First-principles data

With r2SCAN shifted to the HSE06 gap, we obtain for Pm5SmN6 (C2/m) a n(0) of 3.67, a high-frequency dielectric constant ε∞ of 13.5, a refractive index at a wavelength of 589 nm of 2.72, a long-wavelength Δn of 0.001, a birefringence at a wavelength of 589 nm of 0.004 and a direct absorption onset at α = 1 μm⁻¹ of 0.80 eV.